Task: estimate the r2SCAN result for interfacial Co in the Mo(110)/Ta-TaN(0001) coincidence interface (Ta-terminated TaN, WC structure type) (1 solute per 1.05 nm², 15:14 surface unit cell match, twist angle 0.4°, TaN strain 1.4% and -0.7%) (remark: this method missed its lab check; an idealized interface, with no sites tried inside the TaN; the host has moments that may be an artifact).
Answer: Rice-Wang change in the work of separation per solute atom (negative if embrittling) (solute on the TaN fracture surface) -0.41 eV and change in the work of separation per area (solute on the TaN fracture surface) -0.06 J/m²